Task: estimate the HSE06 result for Cu2 Mg1 O8 P2 (P1).
Answer: calculated HOMO-LUMO energy gap ΔEHL 3.640 eV and largest local spin magnetic moment μ_spin 0.792 μ_B

Q: What does GGA-PBEsol give for substitutional Co on the Ni site (CoNi) in Ba3 Ni1 O4 (R-3c) (substituted fraction x = 1/4)?
A: The substitution energy E_sub is -0.1 eV.

Q: What does GGA-PBEsol give for substitutional P on the O site (PO) (3-fold site) in Mg1 Ni4 O8 (R-3m) (substituted fraction x = 1/16) (remark: not the ground state; doubtful)?
A: The substitution energy E_sub is 2.1 eV.

Q: What does BEEF-vdW give for the (010) surface of orthorhombic CoSe2 (Pnnm) (17.2 Å film)?
A: The work function Φ is 5.4 eV.

Q: What does optB88-vdW give for substitutional Ge on the P site (GeP) in Bi1 Mg2 O6 P1 (Cmcm) (substituted fraction x = 1/4)?
A: The net spin magnetisation per cell is 1 μ_B and the largest local spin magnetic moment μ_spin is 0.512 μ_B.

Task: estimate the r²SCAN+D3(BJ) result for substitutional P on the O site (P_O) (next to 2 Ti and 1 V) in O8 Ti2 V1 W1 (Cmmm) (substituted fraction x = 1/16) (remark: not the ground state).
Answer: substitution energy E_sub 6.8 eV

Task: estimate the r²SCAN result for substitutional As on the Sn site (AsSn) in Sn2 Sr1 (P-3m1) (substituted fraction x = 1/18).
Answer: substitution energy E_sub 0.2 eV

Q: What does N12-SX give for a Bi1 Ga1 O3(100) slab (Pnma) (thickness t = 8.4 Å)?
A: The VBM depth below vacuum is 6.1 eV.

Q: What does HSE06 give for an Au2 Sn1 Sr3(110) slab (P4/mmm) (thickness t = 8.0 Å) (remark: doubtful: it includes the strain energy of another functional's geometry)?
A: The γ_surf is 0.5 J/m².

Task: estimate the GGA-PBEsol result for substitutional P on the As site (PAs) (4-fold site) in As3 Ir4 La2 Mn1 (P-4m2) (substituted fraction x = 1/9) (remark: not the ground state).
Answer: DOS within ~0.4 eV of EF 0.549 states/eV per atom, spin polarization near EF 6.70 %, net spin magnetisation per cell 5.661 μ_B and largest local spin magnetic moment μ_spin 2.036 μ_B

Q: What does GGA-PBEsol give for an Al5 Ni4 Ru1(110) slab (P4/mmm) (thickness t = 6.2 Å)?
A: The DOS within ~0.2 eV of EF is 0.530 states/eV per atom.

Q: What does r²SCAN+D3(BJ) give for Hf4 S9 Te1 V1 (P3m1)?
A: The DOS within ~0.4 eV of EF is 0.185 states/eV per atom, the spin polarization near EF is 57.33 % and the largest local spin magnetic moment μ_spin is 1.505 μ_B.